Computed values

PBE0-D3(BJ)//ωB97X-D3(BJ) gives the gas-phase dissociative ionization e⁻ + Sn(OH)(dmap) → Sn(OH)⁺ + dmap + 2 e⁻ (dmap: 1-dimethylamino-2-propoxo) (remark: not checked against measurements) a thermochemical threshold Eth(0 K) of 10.69 eV.
CCSD(T)//ωB97X-D3(BJ) predicts that the gas-phase ion-pair formation e⁻ + SeCl(SMe) → Se(SMe)⁺ + Cl⁻ + e⁻ (remark: not checked against measurements; spin-contaminated) has a thermochemical threshold Eth(0 K) of 7.25 eV.